| Formula | Symmetry | Method | Result |
|---|---|---|---|
| rhombohedral AgBS$_{2}$ | R3c | DFT-r2SCAN | rms displacement along one axis at 0 K (Ag) 0.059 Å; rms displacement along one axis at 0 K (B) 0.064 Å; rms displacement along one axis at 0 K (S) 0.060 Å |
| rhombohedral FOSm | - | DFT-r2SCAN | rms displacement along one axis at 0 K (Sm) 0.030 Å; rms displacement along one axis at 0 K (O) 0.053 Å; rms displacement along one axis at 0 K (F) 0.059 Å |
| Na6CeO5 | I4mm | DFT-r2SCAN | rms displacement along one axis at 0 K (Na) 0.065 Å; rms displacement along one axis at 0 K (Ce) 0.033 Å; rms displacement along one axis at 0 K (O) 0.065 Å |
| Sc4Te5S | C2/m | r²SCAN+rVV10 | rms displacement along one axis at 0 K (Sc) 0.051 Å; rms displacement along one axis at 0 K (Te) 0.040 Å; rms displacement along one axis at 0 K (S) 0.053 Å |
| orthorhombic Al$_{4}$CaO$_{8}$Sr | Imm2 | DFT-r2SCAN | rms displacement along one axis at 0 K (Sr) 0.046 Å; rms displacement along one axis at 0 K (Ca) 0.048 Å; rms displacement along one axis at 0 K (Al) 0.044 Å; rms displacement along one axis at 0 K (O) 0.059 Å |
| monoclinic Ba$_{5}$LaO$_{6}$ | C2/m | DFT-r2SCAN | rms displacement along one axis at 0 K (Ba) 0.038 Å; rms displacement along one axis at 0 K (La) 0.034 Å; rms displacement along one axis at 0 K (O) 0.068 Å |
| tetragonal Al$_{2}$IrO$_{6}$ | P4$_{2}$/mnm | DFT-r2SCAN | rms displacement along one axis at 0 K (Al) 0.043 Å; rms displacement along one axis at 0 K (Ir) 0.023 Å; rms displacement along one axis at 0 K (O) 0.049 Å |
| tetragonal Bi$_{2}$ClO$_{4}$Tb | P4/mmm | DFT-r2SCAN | rms displacement along one axis at 0 K (Tb) 0.031 Å; rms displacement along one axis at 0 K (Bi) 0.030 Å; rms displacement along one axis at 0 K (O) 0.055 Å; rms displacement along one axis at 0 K (Cl) 0.065 Å |
| monoclinic NbS$_{4}$ | C2/c | r²SCAN+rVV10 | rms displacement along one axis at 0 K (Nb) 0.038 Å; rms displacement along one axis at 0 K (S) 0.056 Å |
| triclinic GeK$_{2}$Se$_{3}$ | P-1 | r²SCAN+rVV10 | rms displacement along one axis at 0 K (K) 0.070 Å; rms displacement along one axis at 0 K (Ge) 0.045 Å; rms displacement along one axis at 0 K (Se) 0.053 Å |
| rhombohedral BiFeNi$_{2}$O$_{6}$ | R3 | r²SCAN+U | rms displacement along one axis at 0 K (Bi) 0.026 Å; rms displacement along one axis at 0 K (Ni) 0.038 Å; rms displacement along one axis at 0 K (Fe) 0.039 Å; rms displacement along one axis at 0 K (O) 0.053 Å |
| triclinic PZn | P-1 | DFT-r2SCAN | rms displacement along one axis at 0 K (Zn) 0.051 Å; rms displacement along one axis at 0 K (P) 0.051 Å |